r2SCAN+rVV10 run on a 3-atom Re cluster on bare CoSi2(111), ending in a Si-Co-Si trilayer, lowest flat-lying form finished: d_min(Re-Re) in the cluster = 2.78 Å, d_min to surface Si = 2.41 Å, Q_Bader of the cluster = -0.60 e, net spin magnetisation of the cluster by Hirshfeld partitioning = 2.4 μ_B, adhesion energy from a single-point free-cluster reference at the supported geometry (positive if bound) = 15.12 eV
r2SCAN+rVV10 run on hydroxylated monoclinic HfO2(001), with 7.6 bridging OH per nm², band of the O-H stretch of OH bonded to two Hf (3 modes per cell) at the reacting site before the step O-H* + MoO2Cl2 → O-MoO2Cl* + HCl, 1.1 nm² cell (remark: not checked against measurements) finished: out-of-plane IR intensity per cell = 32 km/mol